DFT results

| compound | space group | system | functional | remark | surface energy γ [J m⁻²] | measured |
|---|---|---|---|---|---|---|
| W2Mo | Cmmm | (010) surface, 14.3 Å film | DFT (PBE) | - | 3.7 | - |
| alpha-Cr(111) surface | - | 8.9 Å thick | ADP (force field) | - | 2.5 | Cr (bcc, Im-3m): mean surface energy 2.32 J/m² (value for 0 K) |
| chalcopyrite CdGeP2 | I-42d | (110) surface, 10.1 Å film | DFT (PBEsol) | - | 0.7 | - |
| SnF2(001) surface | P41212 | 15.0 Å thick | DFT (PBE) | - | 0.2 | - |
| CaF2-type NiSi2(111) surface | - | 12.4 Å thick | DFT-LDA | - | 1.3 | - |
| Co3Pd | Imm2 | (100) surface, 5.1 Å film | DFT (PBE) | doubtful: it includes the strain energy of another functional's geometry | 2.3 | - |
| TiTaSi2(010) surface | Cmmm | 11.1 Å thick | DFT-LDA | - | 1.6 | - |
| MoNbAs2(11-20) surface | P-6m2 | 9.5 Å thick | SevenNet-l3i5 (machine-learned potential) | - | 0.9 | - |
| AlGaP2(11-20) surface | P3m1 | 9.6 Å thick | CHGNet 0.3.0 (machine-learned potential) | - | 0.4 | - |
| InSc2N3(010) surface | Immm | 9.2 Å thick | r2SCAN meta-GGA | - | 1.2 | - |
| InI(001) surface | Cmcm | 7.0 Å thick | DFT (PBEsol) | - | 0.2 | - |
| Ru5Ni | Pmn21 | (100) surface, 8.1 Å film | r2SCAN+rVV10 | doubtful: it includes the strain energy of another functional's geometry | 3.7 | - |
| SnGe2S3(11-20) surface | P3m1 | 5.8 Å thick | DFT (PBE) | doubtful: it includes the strain energy of another functional's geometry | 0.3 | - |
| B2 AlNi(110) surface | Pm-3m | 16.2 Å thick | PET-OMat-S (machine-learned potential) | - | 1.6 | - |
| B2 AlRu(110) surface | Pm-3m | 12.6 Å thick | DFT (PBE) | doubtful: it includes the strain energy of another functional's geometry | 2.3 | - |
| CaAl2Si2-type BaCd2As2 | P-3m1 | (10-11) surface, 3.5 Å film | PET-OMat-S (machine-learned potential) | - | 0.4 | - |